DFT results

With the study of doping limits (r²SCAN+rVV10, against HSE06's band edges), we obtain for Ga4GeSb2Te (space group I-42m) an n-type Fermi-level limit below EC of 0.574 eV and a p-type dopability limit above the valence band edge of -0.05 eV.
With the study of doping limits (r²SCAN, against HSE06's band edges), we obtain for CsHoSiS4 (space group P212121) an n-type Fermi-level limit below EC of 0.73 eV and a p-type dopability limit above the valence band edge of -0.01 eV.
Calculations on Li2PbGeS4 (space group I-42m) with the study of doping limits (r²SCAN+rVV10, against HSE06's band edges) yield an n-type Fermi-level limit below EC of 1.06 eV.
With the study of doping limits (r²SCAN, against HSE06's band edges), we obtain for Zn3Al2Te6 (zinc aluminum telluride) (space group R3) an n-type Fermi-level limit below EC of 1.05 eV and a p-type dopability limit above the valence band edge of 0.42 eV.
With the study of doping limits (r²SCAN, against HSE06's band edges), we obtain for Mg6Ge2Si (space group Immm) an n-type Fermi-level limit below EC of -0.62 eV and a p-type dopability limit above the valence band edge of -0.41 eV.
With the study of doping limits (r²SCAN, against HSE06's band edges), we obtain for intermetallic La3Au3Bi4 (space group I-43d) an n-type Fermi-level limit below EC of -0.317 eV and a p-type dopability limit above the valence band edge of -0.32 eV.
With the study of doping limits (r²SCAN, against HSE06's band edges), we obtain for Lu2Sn2O7 (space group Fd-3m) an n-type Fermi-level limit below EC of 0.44 eV and a p-type dopability limit above the valence band edge of 1.14 eV.
With the study of doping limits (r²SCAN+rVV10, against HSE06's band edges), we obtain for chalcopyrite AgGaTe2 an n-type Fermi-level limit below EC of 0.52 eV and a p-type dopability limit above the valence band edge of -0.29 eV.
With the study of doping limits (r²SCAN+rVV10, against HSE06's band edges), we obtain for BiSb3Te6 (space group R-3m) an n-type Fermi-level limit below EC of 0.09 eV and a p-type dopability limit above the valence band edge of -0.45 eV.
Calculations on Zn2Si2AsP3 (space group C2) with the study of doping limits (r²SCAN, against HSE06's band edges) yield an n-type Fermi-level limit below EC of 0.13 eV, a p-type dopability limit above the valence band edge of -0.09 eV and a larger of the n-type and p-type doping limits of 0.13 eV.
Calculations on ZnGaAlS4 (zinc gallium aluminum sulfide) (space group I-4) with the study of doping limits (r²SCAN, against HSE06's band edges) yield an n-type Fermi-level limit below EC of 1.12 eV, a p-type dopability limit above the valence band edge of 1.22 eV and a larger of the n-type and p-type doping limits of 1.22 eV.
Calculations on MgZn4O5 (space group I-4m2) with the study of doping limits (r²SCAN+rVV10, against HSE06's band edges) yield an n-type Fermi-level limit below EC of -1.72 eV and a p-type dopability limit above the valence band edge of 0.00 eV.
Calculations on sulvanite-type Cu3TaTe4 with the study of doping limits (r²SCAN+rVV10, against HSE06's band edges) yield an n-type Fermi-level limit below EC of 0.24 eV, a p-type dopability limit above the valence band edge of -0.29 eV and a minimum of the electron and hole doping limits of -0.29 eV.
With the study of doping limits (r²SCAN, against HSE06's band edges), we obtain for SrAg2SiSe4 (space group I222) an n-type Fermi-level limit below EC of 1.08 eV, a p-type dopability limit above the valence band edge of -1.21 eV and a larger of the n-type and p-type doping limits of 1.08 eV.
Calculations on NaAgGeO3 (space group P212121) with the study of doping limits (r²SCAN, against HSE06's band edges) yield an n-type Fermi-level limit below EC of 0.68 eV.
Calculations on cubic antiperovskite Mg3SbN with the study of doping limits (r²SCAN, against HSE06's band edges) yield an n-type Fermi-level limit below EC of -0.42 eV and a p-type dopability limit above the valence band edge of -0.32 eV.